At the BEEF-vdW level, a (010)-oriented surface of YHf₅N₆ (#12) (t_film = 14.5 Å) (remark: doubtful) shows a density of states within about 0.2 eV of the Fermi level of 0.380 states/eV per atom. At the r2SCAN level, the (110) surface of MgHfIr2 (Fm-3m) (11.2 Å film) (remark: doubtful) shows a density of states within about 0.2 eV of the Fermi level of 0.476 states/eV per atom. According to HSE06, Pt₅Ni₄ (#12) has a density of states within about 0.2 eV of the Fermi level of 0.365 states/eV per atom, a spin polarisation near the Fermi level of -38.38 % and a largest spin moment on one atom of 1.345 μB. According to PBEsol, a (101)-oriented surface of Ti₆CSb₂ (#225) (t_film = 19.1 Å) has a density of states within about 0.2 eV of the Fermi level of 1.058 states/eV per atom. According to vdW-DF, a (110)-oriented surface of L10 VRh (t_film = 3.8 Å) has a density of states within about 0.2 eV of the Fermi level of 1.425 states/eV per atom. According to vdW-DF-C09, RuIr₂Si₂ (#164) has a density of states within about 0.2 eV of the Fermi level of 0.547 states/eV per atom. At the r2SCAN level, a (10-10)-oriented surface of PrCd₂ (#191) (t_film = 8.8 Å) shows a density of states within about 0.2 eV of the Fermi level of 1.706 states/eV per atom, a spin polarisation near the Fermi level of 54.23 % and a largest spin moment on one atom of 2.277 μB. At the r2SCAN level, a (10-10)-oriented surface of LaRuZn (#189) (t_film = 6.0 Å) shows a density of states within about 0.2 eV of the Fermi level of 0.491 states/eV per atom. At the r2SCAN level, a (001)-oriented surface of ScPtIn₂ (#63) (t_film = 11.4 Å) shows a density of states within about 0.2 eV of the Fermi level of 0.552 states/eV per atom. At the r2SCAN level, a (110)-oriented slab of Mg₃Zn₂In (around 9 Å in thickness, indices relative to the ordered structure's axes) (remark: doubtful) shows a density of states within about 0.2 eV of the Fermi level of 0.440 states/eV per atom. At the SOGGA level, La₂Pd₂Au₃ (#12) shows a density of states within about 0.2 eV of the Fermi level of 0.435 states/eV per atom. At the PBEsol level, a (110)-oriented surface of CrIr₅ (#123) (t_film = 5.7 Å) (remark: doubtful) shows a density of states within about 0.2 eV of the Fermi level of 1.396 states/eV per atom, a spin polarisation near the Fermi level of 2.29 % and a largest spin moment on one atom of 1.796 μB. At the BEEF-vdW level, a (001)-oriented surface of Pd₅Al₂ (#15) (t_film = 10.7 Å) shows a density of states within about 0.2 eV of the Fermi level of 0.428 states/eV per atom. According to rev-vdW-DF2, an atomically thin sheet of TaBSe (#166) (2-layer) has a density of states within about 0.2 eV of the Fermi level of 0.203 states/eV per atom. According to AM05, a (100)-oriented surface of Nb₃Al₂ (#127) (t_film = 13.9 Å) has a density of states within about 0.2 eV of the Fermi level of 0.683 states/eV per atom. According to PBEsol, the (10-10) surface of Mg3IrCu2 (P-3m1) (7.6 Å film) (remark: doubtful) has a density of states within about 0.2 eV of the Fermi level of 0.353 states/eV per atom. According to LDA, a (100)-oriented surface of TiNi₂Al₅ (#139) (t_film = 9.8 Å) has a density of states within about 0.2 eV of the Fermi level of 0.489 states/eV per atom. According to r2SCAN, a (11-20)-oriented surface of Ti₂GaC (#160) (t_film = 9.1 Å) has a density of states within about 0.2 eV of the Fermi level of 0.672 states/eV per atom. At the LDA level, a (100)-oriented surface of MgZr₂Sn (#139) (t_film = 8.6 Å) shows a density of states within about 0.2 eV of the Fermi level of 0.941 states/eV per atom. According to r2SCAN, a (100)-oriented surface of Ti₂Ni₂Sn (#136) (t_film = 10.1 Å) has a density of states within about 0.2 eV of the Fermi level of 0.725 states/eV per atom. According to r2SCAN+SOC, ZrPdSi (#189) has a density of states within about 0.2 eV of the Fermi level of 0.402 states/eV per atom. According to HSE06, the (100) surface of BaMn2Ge2 (I4/mmm) (4.0 Å film) has a density of states within about 0.2 eV of the Fermi level of 0.295 states/eV per atom, a spin polarisation near the Fermi level of 85.05 % and a largest spin moment on one atom of 4.058 μB. At the PBEsol level, a (100)-oriented surface of WRh₃ (#139) (t_film = 5.7 Å) shows a density of states within about 0.2 eV of the Fermi level of 1.234 states/eV per atom. According to LDA (VWN), the (0001) surface of Rh3In4 (R-3m) (21.7 Å film) has a density of states within about 0.2 eV of the Fermi level of 0.495 states/eV per atom. According to HISS+SOC, Rh₂B (#58) has a density of states within about 0.2 eV of the Fermi level of 0.477 states/eV per atom. According to HSEsol, Y₂PtAg (#123) (remark: doubtful) has a density of states within about 0.2 eV of the Fermi level of 0.615 states/eV per atom. According to r2SCAN, a (11-20)-oriented surface of Sc₄ZnC₂Bi (#187) (t_film = 8.4 Å) has a density of states within about 0.2 eV of the Fermi level of 0.626 states/eV per atom. According to r2SCAN, a (100)-oriented surface of Nb₅Au (#65) (t_film = 9.2 Å) has a density of states within about 0.2 eV of the Fermi level of 1.113 states/eV per atom. At the HSE06 level, Fe₄Co₄PtNi (#38) shows a density of states within about 0.2 eV of the Fermi level of 0.322 states/eV per atom, a spin polarisation near the Fermi level of -39.24 % and a largest spin moment on one atom of 3.294 μB. According to PBEsol, a (100)-oriented surface of LuZnSn₂ (#129) (t_film = 8.5 Å) has a density of states within about 0.2 eV of the Fermi level of 0.622 states/eV per atom. According to HSE06, ErSnGe (#63) has a density of states within about 0.2 eV of the Fermi level of 0.341 states/eV per atom, a spin polarisation near the Fermi level of -2.89 % and a largest spin moment on one atom of 3.035 μB. According to PBEsol+SOC, NpTe (#221) has a density of states within about 0.2 eV of the Fermi level of 2.534 states/eV per atom, a largest spin moment on one atom of 3.925 μB and a largest orbital moment on one atom, in size of 3.319 μB.